Calculated properties

DFT-r2SCAN predicts that a Zn atom (bonded to 5 O; 3.58 Å from the defect) at an O vacancy holding one H (charge -1; as H on metal; the missing O was bonded to 2 In, 1 Ga and 1 Zn; nearest metals Zn at 1.6 Å, In at 2.0 Å, In at 2.7 Å, Ga at 3.3 Å and Zn at 3.4 Å) in underdense amorphous InGaZnO4 of density 5.53 g/cm³ (remark: such values missed their lab check; a learned potential made the glass; metals trap two of the electrons, and in HSE06 such forms are almost never as stable as charge +1; includes a lasting rearrangement of the glass) has a ⁶⁷Zn quadrupole coupling constant (C_Q) of 13.5 MHz and an electric-field-gradient (EFG) asymmetry η of 0.82.